First-principles data

Crystal, Symmetry, Functional, Result
Na3In3SnO8, "R-3m, rhombohedral", r2SCAN, tin 5p occupation number per atom 0.9; Sn 5p-band center vs. VBM (occupied states) -2.90 eV; oxygen 2p occupation number per atom 5.0; O 2p-band center vs. VBM (occupied states) -1.50 eV
Y5Pt2Bi, "I4/mcm, tetragonal", r2SCAN, yttrium 4d occupation number per atom 2.0; EF-referenced center of mass of the occupied Y 4d partial DOS -2.05 eV; platinum 5d occupation number per atom 8.9; EF-referenced center of mass of the occupied Pt 5d partial DOS -3.65 eV; bismuth 6s occupation number per atom 1.6; EF-referenced center of mass of the occupied Bi 6s partial DOS -11.38 eV
La4ZnAl3, "R-3m, rhombohedral", r2SCAN, lanthanum 5d occupation number per atom 2.4; EF-referenced center of mass of the occupied La 5d partial DOS -1.73 eV; lanthanum 4f occupation number per atom 0.2; EF-referenced center of mass of the occupied La 4f partial DOS -0.91 eV; zinc 3d occupation number per atom 10; EF-referenced center of mass of the occupied Zn 3d partial DOS -7.17 eV
Cs2Rb5Au3O2, "I4/mmm, tetragonal", r2SCAN, cesium 5p occupation number per atom 6.0; Cs 5p-band center vs. VBM (occupied states) -9.29 eV; rubidium 4p occupation number per atom 6.0; Rb 4p-band center vs. VBM (occupied states) -11.52 eV; gold 5d occupation number per atom 10; Au 5d-band center vs. VBM (occupied states) -3.36 eV
Cs5Au4Br, Immm, r2SCAN, cesium 5p occupation number per atom 6.0; Cs 5p-band center vs. VBM (occupied states) -7.70 eV; gold 5d occupation number per atom 10; Au 5d-band center vs. VBM (occupied states) -1.31 eV; bromine 4p occupation number per atom 5.8; Br 4p-band center vs. VBM (occupied states) -1.62 eV
NiP2O7, "P-1, triclinic", r²SCAN+U, nickel 3d occupation number per atom 8.1; Ni 3d-band center vs. VBM (occupied states) -2.55 eV; phosphorus 3p occupation number per atom 1.0; P 3p-band center vs. VBM (occupied states) -5.28 eV; oxygen 2p occupation number per atom 4.9; O 2p-band center vs. VBM (occupied states) -3.03 eV
C18H10FeN6Ni, Pnnm, r²SCAN+rVV10, iron 3d occupation number per atom 6.5; Fe 3d-band center vs. VBM (occupied states) -1.10 eV; nickel 3d occupation number per atom 8.6; Ni 3d-band center vs. VBM (occupied states) -2.30 eV; carbon 2p occupation number per atom 2.6; C 2p-band center vs. VBM (occupied states) -5.25 eV
BaScF5, "C2/c, monoclinic", r2SCAN, barium 5p occupation number per atom 5.9; Ba 5p-band center vs. VBM (occupied states) -8.32 eV; scandium 3d occupation number per atom 1.0; Sc 3d-band center vs. VBM (occupied states) -2.33 eV; fluorine 2p occupation number per atom 5.7; F 2p-band center vs. VBM (occupied states) -1.52 eV
ScZrGa4, "Immm, orthorhombic", r2SCAN, gallium 4p occupation number per atom 2.3; EF-referenced center of mass of the occupied Ga 4p partial DOS -3.95 eV
FeRh3Ga2, P4/mmm, r2SCAN, gallium 4p occupation number per atom 2.1; EF-referenced center of mass of the occupied Ga 4p partial DOS -4.77 eV
TlBiP2Se6, "P21/c, monoclinic", r²SCAN+rVV10, phosphorus 3p occupation number per atom 3.0; selenium 4p occupation number per atom 4.4; Se 4p-band center vs. VBM (occupied states) -2.37 eV
HfTi2Ni2Pd2As4, "Pm, monoclinic", r2SCAN, hafnium 5d occupation number per atom 3.0; EF-referenced center of mass of the occupied Hf 5d partial DOS -3.38 eV; titanium 3d occupation number per atom 3.0; EF-referenced center of mass of the occupied Ti 3d partial DOS -2.36 eV; nickel 3d occupation number per atom 8.9; EF-referenced center of mass of the occupied Ni 3d partial DOS -2.25 eV
FrCuHfSe3, "P21/m, monoclinic", r²SCAN+rVV10, copper 3d occupation number per atom 9.7; Cu 3d-band center vs. VBM (occupied states) -2.39 eV; hafnium 5d occupation number per atom 2.7; selenium 4p occupation number per atom 4.8; Se 4p-band center vs. VBM (occupied states) -3.28 eV
C6H8MnN10O2, "Aea2, orthorhombic", r²SCAN+rVV10, manganese 3d occupation number per atom 5.2; Mn 3d-band center vs. VBM (occupied states) -1.82 eV; carbon 2p occupation number per atom 2.2; C 2p-band center vs. VBM (occupied states) -6.43 eV; oxygen 2p occupation number per atom 4.7; O 2p-band center vs. VBM (occupied states) -5.11 eV
BaAgSn2S6, "C2/c, monoclinic", r²SCAN+rVV10, silver 4d occupation number per atom 9.6; EF-referenced center of mass of the occupied Ag 4d partial DOS -4.04 eV; barium 5p occupation number per atom 6.0; EF-referenced center of mass of the occupied Ba 5p partial DOS -12.65 eV; tin 5s occupation number per atom 1.2; EF-referenced center of mass of the occupied Sn 5s partial DOS -8.58 eV
LaPtF7, "P21/c, monoclinic", r2SCAN, lanthanum 5d occupation number per atom 0.9; La 5d-band center vs. VBM (occupied states) -3.70 eV; lanthanum 4f occupation number per atom 0.2; La 4f-band center vs. VBM (occupied states) -2.90 eV; platinum 5d occupation number per atom 7.3; Pt 5d-band center vs. VBM (occupied states) -3.13 eV